DFT results

ordered PbSn$_{2}$S$_{0.5}$Se$_{2.5}$ in #1 / PBEsol / lattice constant a 4.213 Å / b-axis length 7.298 Å / lattice parameter c 11.16 Å
Pd$_{3}$Te$_{2}$ in #63 / r2SCAN / lattice constant a 3.902 Å / b-axis length 12.79 Å / lattice parameter c 7.950 Å / mass per unit volume 9.620 g/cm³ / average nearest-neighbor distance 2.714 Å / shortest interatomic distance 2.656 Å [lab value: density = 9.87 g/cm³ (Rh3Te2 type, X-ray density, X-ray diffraction)]
In$_{2}$Au$_{4}$Sb in #166 / PBEsol / lattice constant a 3.606 Å / lattice parameter c 39.63 Å / mass per unit volume 12.72 g/cm³ / average nearest-neighbor distance 2.800 Å / shortest interatomic distance 2.770 Å
MgLaSn2 in I-42m, Sr substituting for La (12-fold site), 1 in 8 / r2SCAN / lattice constant a 8.370 Å / lattice parameter c 12.59 Å / avg. dopant–NN distance (12 neighbors) 3.478 Å / ΔV/V (per-atom volumes) 0.341 %
ordered Cd$_{0.5}$Zn$_{0.5}$S in #25 / r2SCAN / lattice constant a 3.963 Å / b-axis length 12.11 Å / lattice parameter c 5.589 Å
CaB2H8 in P42/m / HSE06 / lattice constant a 6.868 Å / lattice parameter c 4.359 Å [lab value: a = 6.947, c = 4.366 Å (β)]
spinel Mg$_{2}$GeO$_{4}$, Cu$_{\mathrm{Ge}}$ center, Cu doping level: 12.5% / HSE06 / lattice constant a 8.257 Å / avg. dopant–NN distance (4 neighbors) 1.833 Å / ΔV/V (per-atom volumes) 0.357 %
CuAu-I-type MnPt, Si$_{\mathrm{Mn}}$ center, on 1 of 16 sublattice sites / PBEsol (remark: not the ground state) / lattice constant a 2.860 Å / lattice parameter c 3.506 Å / avg. dopant–NN distance (12 neighbors) 2.709 Å / ΔV/V (per-atom volumes) -0.488 %
InY$_{3}$O in #194, Se$_{\mathrm{O}}$ center, on 1 of 6 sublattice sites / r2SCAN / lattice constant a 6.871 Å / lattice parameter c 5.705 Å / avg. dopant–NN distance (6 neighbors) 2.677 Å / ΔV/V (per-atom volumes) 4.576 %
SnSc$_{2}$N in #166 / r2SCAN / lattice constant a 3.298 Å / lattice parameter c 21.64 Å / mass per unit volume 5.441 g/cm³ / average nearest-neighbor distance 2.451 Å / shortest interatomic distance 2.238 Å
IrGeSe in #2, P$_{\mathrm{Se}}$ center, on 1 of 12 sublattice sites / r2SCAN / lattice constant a 6.147 Å / b-axis length 6.123 Å / lattice parameter c 6.248 Å / avg. dopant–NN distance (4 neighbors) 2.451 Å / ΔV/V (per-atom volumes) -0.831 %
Cu$_{3}$Co$_{2}$Hf$_{3}$ in #157 / r2SCAN / lattice constant a 6.637 Å / lattice parameter c 3.188 Å
Al$_{3}$CrLa$_{2}$ in #194 / r2SCAN / lattice constant a 5.842 Å / lattice parameter c 9.151 Å / mass per unit volume 5.043 g/cm³ / average nearest-neighbor distance 3.002 Å / shortest interatomic distance 2.823 Å
Ga$_{5}$InS$_{6}$ in #156, Zn$_{\mathrm{In}}$ center, on 1 of 4 sublattice sites / r2SCAN+D3(BJ) / lattice constant a 3.635 Å / lattice parameter c 23.18 Å / avg. dopant–NN distance (4 neighbors) 2.352 Å / ΔV/V (per-atom volumes) -1.059 %
SiTe in #166 / r2SCAN+rVV10 / lattice constant a 3.857 Å / lattice parameter c 23.98 Å
Hf3Zr2C2N3 in Cm, B substituting for C (next to 3 Hf and 3 Zr), 1 in 6 / r2SCAN / lattice constant a 5.649 Å / b-axis length 3.262 Å / lattice parameter c 13.44 Å / avg. dopant–NN distance (6 neighbors) 2.318 Å / ΔV/V (per-atom volumes) 0.804 %
Nb$_{3}$CN$_{2}$ in #155 / r2SCAN / lattice constant a 5.221 Å / lattice parameter c 16.48 Å
Zn$_{3}$Cu$_{2}$Y in #191 / PBEsol / lattice constant a 5.077 Å / lattice parameter c 4.121 Å
ordered TiRhNiGa$_{0.5}$Al$_{0.5}$ in #115 / r2SCAN / lattice constant a 4.189 Å / lattice parameter c 6.093 Å
Bi$_{2}$Ba$_{4}$O in #11 / r2SCAN / lattice constant a 7.428 Å / b-axis length 7.740 Å / lattice parameter c 10.46 Å
MnCsAs in #129 / PBEsol (remark: doubtful: this method may have relaxed the cell to another structure than the given one) / lattice constant a 4.090 Å / lattice parameter c 12.43 Å
ZnO in P3m1 / r2SCAN / lattice constant a 3.242 Å / lattice parameter c 5.221 Å
In$_{4}$SnMnS$_{8}$ in #160 / PBEsol (remark: not the ground state) / lattice constant a 7.748 Å / lattice parameter c 17.61 Å
SnPtMg$_{2}$ in #123 / r2SCAN / lattice constant a 3.123 Å / lattice parameter c 7.874 Å / mass per unit volume 7.836 g/cm³ / average nearest-neighbor distance 2.825 Å / shortest interatomic distance 2.726 Å